Calculated properties

According to GGA-PBEsol, Nb3Rh (space group Fm-3m, no. 225) has an E_form of -0.22 eV per atom. According to r2SCAN+rVV10, Nb2InC (space group R-3m, no. 166) (in the unit cell of Zr2InC) has an electronic DOS in a window of about ±0.2 eV centered on the Fermi energy of 0.601 states/eV per atom and a ⟨vF⟩ of 3.891 10⁵ m/s. According to r²SCAN, Y2PtZn (space group P4/mmm, no. 123) has an E_form of -0.87 eV per atom. At the HISS+SOC level, Mg2Be4S3Se3 (space group P3m1, no. 156) shows a me* of 0.68 m0. At the sX-LDA level, MgYPdCu (space group F-43m, no. 216) shows a theoretical electronic band gap of 0.00 eV. According to GGA-PBEsol, ZnAlB4 (space group P6/mmm, no. 191) has a volume per atom of 8.7 Å³ per atom. At the r²SCAN level, Mg3Zn3S2Te3Se (space group Cm) shows a shortest Mg–neighbor distance in the first coordination shell of 2.494 Å and a distance from Mg to its farthest first-shell neighbor of 2.787 Å. According to MACE-MPA-0 (machine-learned potential), Ba2Au2Sn (space group Immm, no. 71) (+1.5% (100) biaxial strain) has a volume per atom of 31.9 Å³ per atom. According to PBEsol+U, rutile VO2 (in the unit cell of CrO2) has a net spin moment of 0.33 μ_B/atom. According to r2SCAN0, SrCaTe2 (space group P4/mmm, no. 123) has a theoretical electronic band gap of 3.32 eV. According to r²SCAN, M'-YTaO4 (remark: without LO-TO splitting) has a highest phonon wavenumber at q = 0 (without LO–TO splitting) of 815 cm^-1. Experiment gives it a highest zone-centre phonon of 818 cm⁻¹ (M' (modified monoclinic), powder, Raman-active modes only, Raman spectroscopy). According to optB88-vdW, KAuO2 (space group Cmcm) (+1.5% biaxial strain in the (001) plane, other dimensions held) has an elastic strain energy of 1.921 meV/atom and a ⟨σ∥⟩ (tension positive) of 1.046 GPa. At the r2SCAN+D3(BJ) level, K3H2F (space group Immm, no. 71) (1.5 GPa) shows an ε(0) of 5.6. At the GGA-PBEsol level, HfNb3 (space group P4/mmm) shows an electronic DOS in a window of about ±0.2 eV centered on the Fermi energy of 1.655 states/eV per atom, a ⟨vF⟩ of 4.324 10⁵ m/s, a direction-averaged Drude plasma frequency of 7.891 eV, a Drude plasma frequency for light polarized in the basal plane of 7.765 eV, a Drude plasma energy ħω_p along the c axis of 8.136 eV and an orientationally averaged ρλ figure of merit of 4.483 10⁻¹⁶ Ω m². At the GGA-PBEsol level, AuZnGaSe3 (space group Cm) (remark: without LO-TO splitting) shows a highest phonon wavenumber at q = 0 (without LO–TO splitting) of 258 cm^-1. At the r2SCAN+rVV10 level, W3MoSe8 (space group P-6m2, no. 187) (+1.2% (0001) biaxial strain) shows an elastic strain energy of 4.305 meV/atom and a ⟨σ∥⟩ (tension positive) of 2.730 GPa. At the DFT-LDA level, VInSbF6 (space group P3, no. 143) shows a net spin moment of 0.33 μ_B/atom. At the GGA-PBEsol level, CdZn3O4 (space group Amm2, no. 38) shows a volume per atom of 13.3 Å³ per atom. At the r²SCAN level, Ca2IrH5 (space group I4mm) shows an E_form of -0.72 eV per atom. According to DFT-LDA, Ba8SiGe3O16 (space group Pm) (remark: doubtful: it includes the strain energy of another functional's geometry) has an E_form of -2.94 eV per atom. According to BEEF-vdW, Lu2PdZnO6 (space group R-3, no. 148) has a volume per atom of 12.4 Å³ per atom. According to SevenNet-l3i5+D3(BJ) (machine-learned potential), NaAuC2 (space group P-6m2) has a volume per atom of 21.1 Å³ per atom. At the GGA-PBEsol level, Sr6Ag3AlSn2 (space group C2, no. 5) shows an E_form of -0.37 eV per atom. At the optPBE-vdW level, Ti6Ge2Si (space group P-62m, no. 189) shows a volume per atom of 16.3 Å³ per atom.